With DFT-r2SCAN, we obtain for Co2C (Pnnm, No. 58) (-1.6% uniaxial strain along [001]) a density of states within about 0.2 eV of the Fermi level of 0.896 states/eV per atom, an energy relative to the unstrained cell of 2.394 meV/atom and a uniaxial stress, positive in tension of -5.378 GPa.